Q: What does RPBE give for a sheet of ZrSnSe4 (-2.4% biaxial strain in its plane)?
A: The electronic DOS in a window of about ±0.2 eV centered on the Fermi energy is 0.190 states/eV per atom.

Task: estimate the PBEsol result for Pt₂Ni₂GeSi₃ [No. 6] ((100) biaxial strain, ε = +0.8%).
Answer: electronic DOS in a window of about ±0.2 eV centered on the Fermi energy 0.349 states/eV per atom and average in-plane stress (σ_xx + σ_yy)/2 (tensile > 0) 1.837 GPa

Q: What does PBEsol give for KAlZr2O6 [Fm-3m]?
A: The electronic DOS in a window of about ±0.2 eV centered on the Fermi energy is 0.490 states/eV per atom and the total energy with respect to the Amm2 structure is 562.6 meV atom⁻¹.

Q: What does PW91 give for Bi3As5 [R3m] (remark: doubtful)?
A: The electronic DOS in a window of about ±0.2 eV centered on the Fermi energy is 0.086 states/eV per atom.

Task: estimate the PBEsol result for Ni₄AgCuBi₂ [No. 6] (using the Ni₄AgCuSn₂ cell parameters).
Answer: electronic DOS in a window of about ±0.2 eV centered on the Fermi energy 0.663 states/eV per atom

Q: What does PBE give for LaAgAu [No. 187]?
A: The electronic DOS in a window of about ±0.2 eV centered on the Fermi energy is 0.814 states/eV per atom and the average Fermi velocity is 4.389 10⁵ m/s.

Q: What does LDA give for GaCu3 [Pm-3m]?
A: The electronic DOS in a window of about ±0.2 eV centered on the Fermi energy is 0.272 states/eV per atom and the average Fermi velocity is 11.36 10⁵ m/s.

Task: estimate the rev-vdW-DF2 result for CdMoCl6 [R-3m].
Answer: electronic DOS in a window of about ±0.2 eV centered on the Fermi energy 0.684 states/eV per atom, spin polarization near E_F 100 % and largest on-site spin moment 1.636 Bohr magnetons

Q: What does LDA give for BaAl₄ [No. 139] (at a pressure of 4 GPa)?
A: The electronic DOS in a window of about ±0.2 eV centered on the Fermi energy is 0.263 states/eV per atom.

Task: estimate the PBEsol result for HfSnSe₄ [No. 65].
Answer: electronic DOS in a window of about ±0.2 eV centered on the Fermi energy 0.182 states/eV per atom

Task: estimate the PBEsol result for La₂VMoN₄ [No. 187] ((0001) biaxial strain, ε = +1%).
Answer: electronic DOS in a window of about ±0.2 eV centered on the Fermi energy 0.382 states/eV per atom, elastic strain energy 2.035 meV atom⁻¹ and average in-plane stress (σ_xx + σ_yy)/2 (tensile > 0) 2.992 GPa

Q: What does r2SCAN give for SnSi₃C₂Ge₂ [No. 156]?
A: The electronic DOS in a window of about ±0.2 eV centered on the Fermi energy is 0.091 states/eV per atom.

Task: estimate the PBE result for eta-Fe₂C (ferromagnetic order).
Answer: electronic DOS in a window of about ±0.2 eV centered on the Fermi energy 0.800 states/eV per atom, spin polarization near E_F -51.25 % and largest on-site spin moment 1.577 Bohr magnetons

Q: What does LDA give for V₂AlC MAX phase?
A: The electronic DOS in a window of about ±0.2 eV centered on the Fermi energy is 0.555 states/eV per atom.

Task: estimate the r2SCAN result for HfTa₃ [No. 187].
Answer: electronic DOS in a window of about ±0.2 eV centered on the Fermi energy 1.312 states/eV per atom and average Fermi velocity 3.564 10⁵ m/s

Q: What does PBEsol give for ZrMoN₂ [No. 164] ((0001) biaxial strain, ε = -1.5%)?
A: The electronic DOS in a window of about ±0.2 eV centered on the Fermi energy is 0.290 states/eV per atom.

Q: What does PBEsol give for Ni₃Sn₂Bi₂ [No. 12] (remark: doubtful: the k-mesh, or the interpolation on it, may be too coarse)?
A: The electronic DOS in a window of about ±0.2 eV centered on the Fermi energy is 0.452 states/eV per atom.

Q: What does WC give for InBP2 [R3m]?
A: The electronic DOS in a window of about ±0.2 eV centered on the Fermi energy is 0.071 states/eV per atom.

Task: estimate the WC result for Fe6PtGe [P4/mmm] (-2.4% uniaxial strain along [001]).
Answer: electronic DOS in a window of about ±0.2 eV centered on the Fermi energy 0.771 states/eV per atom, spin polarization near E_F -21.78 % and largest on-site spin moment 2.590 Bohr magnetons

Q: What does PBEsol give for NaSi [No. 225]?
A: The electronic DOS in a window of about ±0.2 eV centered on the Fermi energy is 0.720 states/eV per atom, the average Fermi velocity is 6.649 10⁵ m/s and the total energy with respect to the C2/c structure is 954.9 meV atom⁻¹.

Q: What does WC give for HfH₂ [No. 225] (using the TiH₂ cell parameters)?
A: The electronic DOS in a window of about ±0.2 eV centered on the Fermi energy is 0.346 states/eV per atom and the average Fermi velocity is 3.233 10⁵ m/s.

Q: What does optB88-vdW give for AuLi₃ [No. 123] (remark: doubtful)?
A: The electronic DOS in a window of about ±0.2 eV centered on the Fermi energy is 0.337 states/eV per atom and the average Fermi velocity is 8.325 10⁵ m/s.

Experiment gives W (Im-3m) a shear modulus of 150 GPa, a Young's modulus of 411 GPa (isotropic), a C11 of 523.3 GPa (single crystal, 300 K, adiabatic) and a C12 of 204.37 GPa (cubic, single crystal, 297 K).
Task: estimate the PBE result for W.
Answer: electronic DOS in a window of about ±0.2 eV centered on the Fermi energy 0.448 states/eV per atom, average Fermi velocity 8.003 10⁵ m/s, isotropic shear modulus μ (Hill approximation) 149.6 GPa, Young's modulus (Voigt–Reuss–Hill average) 385.8 GPa, C11 513.2 GPa and C12 202.0 GPa

Task: estimate the r2SCAN result for WSi [P-6m2].
Answer: electronic DOS in a window of about ±0.2 eV centered on the Fermi energy 0.305 states/eV per atom, average Fermi velocity 5.016 10⁵ m/s, orientationally averaged unscreened plasma frequency 3.759 eV, bare in-plane plasma frequency ω_p,ab 3.390 eV, unscreened plasma frequency along c 4.404 eV and direction-averaged ρλ 18.87 10⁻¹⁶ Ω m²

Experiment gives unstrained Mn3GaN (cubic, Pm-3m) an ordered moment of 2.34 μB (for Mn, 4.2 K).
Task: estimate the LDA result for Mn₃GaN [No. 221] (under +3.6% shear between [110] and [001]).
Answer: electronic DOS in a window of about ±0.2 eV centered on the Fermi energy 0.741 states/eV per atom, spin polarization near E_F -24.95 % and largest on-site spin moment 1.023 Bohr magnetons

Task: estimate the r2SCAN+rVV10 result for PbSiGe2 [P3m1] (-2.25% uniaxial strain along [0001]).
Answer: electronic DOS in a window of about ±0.2 eV centered on the Fermi energy 0.090 states/eV per atom

Q: What does BLYP give for Hf₂AlTiC₄ [No. 47] (uniaxially strained by -0.5% along [100])?
A: The electronic DOS in a window of about ±0.2 eV centered on the Fermi energy is 0.325 states/eV per atom.

Q: What does PBE give for Re₂S₃Te [No. 156]?
A: The electronic DOS in a window of about ±0.2 eV centered on the Fermi energy is 0.667 states/eV per atom, the spin polarization near E_F is 22.25 % and the largest on-site spin moment is 0.503 Bohr magnetons.

Q: What does PBE give for Fe2Pt3Ni3 [P4mm]?
A: The electronic DOS in a window of about ±0.2 eV centered on the Fermi energy is 0.851 states/eV per atom, the spin polarization near E_F is -55.34 % and the largest on-site spin moment is 3.064 Bohr magnetons.

Task: estimate the LDA result for Cu₃FeSi₄ [No. 146].
Answer: electronic DOS in a window of about ±0.2 eV centered on the Fermi energy 0.452 states/eV per atom

Q: What does r2SCAN give for TiNiSi [No. 189] (using the TiNiGa cell parameters)?
A: The electronic DOS in a window of about ±0.2 eV centered on the Fermi energy is 0.877 states/eV per atom.

Q: What does PBE+D3(BJ) give for MgAl [No. 166]?
A: The electronic DOS in a window of about ±0.2 eV centered on the Fermi energy is 0.415 states/eV per atom and the average Fermi velocity is 11.82 10⁵ m/s.